{"compound": "Al(111)/w-Al0.67Sc0.33N(0001)/Al(111) capacitor in short circuit", "system": "8 cation planes thick, ordered alloy with zigzag chains of the rarer cation, fcc Al strained to fit the film, abrupt single-domain model, with 1/3 N removed for each outermost cation at its top interface, polarized away from the top interface", "method": "LDA on r2SCAN+rVV10 geometries", "remark": "not checked against measurements; an electrode reconstructed in the reference capacitor; includes any change in the interface's reconstruction", "energy change from the stoichiometric interface (relative to N2 at 0 K, uncorrected) [eV per N removed]": 3.69}